DFT results

[HSE06 on r2SCAN geometries] InAs (space group F-43m), extrinsic Frank partial, Burgers vector b = 1/3⟨111⟩, dislocation line ∥ ⟨110⟩, stacking fault plane (111), most stable core found, periodic dipole array, core–core distance 22 Å (remark: this method missed its lab check; the cell has little or no gap, so it may not be converged; bands overlap or are partly filled): highest filled level above the bulk valence band (over both cores, with a bulk gap of 0.36 eV) = 0.50 eV, lowest empty level above the bulk valence band (over both cores, with a bulk gap of 0.36 eV) = 0.63 eV
[r²SCAN] CdTe (space group F-43m), Frank partial of interstitial type, Burgers vector 1/3⟨111⟩, line along ⟨110⟩, fault plane (111), lowest core structure found, dipole array with cores 24 Å apart (remark: the same calculation in HSE06 missed its lab check): highest filled level above the bulk valence band (over both cores, with a bulk gap of 1.17 eV) = 0.26 eV, lowest empty level above the bulk valence band (over both cores, with a bulk gap of 1.17 eV) = 1.15 eV
[r²SCAN] C (space group Fd-3m), 90° Shockley partial dislocation, Burgers vector 1/6⟨112⟩, line along ⟨110⟩, glide plane (111), core structure: glide set, with the single-period reconstruction, dipole array with cores 12 Å apart (remark: the same calculation in HSE06 missed its lab check): highest filled level above the bulk valence band (with a bulk gap of 4.38 eV) = 0.03 eV, lowest empty level above the bulk valence band (with a bulk gap of 4.38 eV) = 3.73 eV
[r²SCAN] InP (space group F-43m), perfect screw dislocation, Burgers vector 1/2⟨110⟩, line along ⟨110⟩, core structure: shuffle set, in the middle of a six-membered ring, dipole array with cores 20 Å apart (remark: the same calculation in HSE06 missed its lab check): highest filled level above the bulk valence band (with a bulk gap of 1.03 eV) = 0.16 eV, lowest empty level above the bulk valence band (with a bulk gap of 1.03 eV) = 0.83 eV